DFT results

* (100) Pb₄SnSe₅ surface [C2/m], 18.6 Å film: HSE12 (remark: doubtful: it includes the strain energy of another functional's geometry) surface energy 0.3 J/m²
* La₂FeIn₈ [P4/mmm], Ni on the Fe site (NiFe), 1 in 4: r²SCAN (remark: not the ground state; doubtful) net spin moment of the cell 7.522 μB
* (110) Co₅GaAl₄ surface [P4/mmm], 6.0 Å film: LDA density of states within about 0.2 eV of the Fermi level 0.907 states/eV per atom
* Hf₆Zr₂Mn [P6̄2m]: HSEsol density of states within about 0.4 eV of the Fermi level 0.893 states/eV per atom
* Ba5Ta4O15 [P-3m1]: HSE06 calculated widest gap near the Fermi level 4.650 eV, calculated gap between filled and empty levels 4.650 eV; vs measured: optical gap = 3.97 eV (hexagonal layered perovskite, powder, 298 K, UV-vis diffuse reflectance)
* MgAg2GeO4 [I-4], (100) surface, 7.5 Å film: LDA electron affinity 5.7 eV
* Mg3In2Ga [Cmmm], (010) surface, 13.6 Å film: LDA (remark: doubtful) density of states within about 0.2 eV of the Fermi level 0.404 states/eV per atom
* (110) MgZrPtPd surface [F4̄3m], 9.2 Å film: r2SCAN+D3(BJ)+SOC (remark: doubtful: it includes the strain energy of another functional's geometry) surface energy 1.8 J/m²